| compound | space group | functional | magneto-crystalline anisotropy energy density K_MCA [MJ/m³] | MAE [meV per magnetic atom] |
|---|---|---|---|---|
| titanium vanadium sulfide Ti₃VS₆ | #163 | r2SCAN with spin–orbit coupling | 0.0041 | 0.0045 |